PBE0-D3(BJ) predicts that the gas-phase reaction BaCp2 + H2O → BaCp(OH) + CpH has an imaginary frequency of the transition state (absolute value) of 679 cm-1, a r‡(O···H), breaking of 1.435 Å, a r‡(Ba···C), breaking of 3.169 Å, an internuclear distance of the partially formed C-H bond in the activated complex of 1.270 Å and an internuclear distance of the partially formed Ba-O bond in the activated complex of 2.440 Å.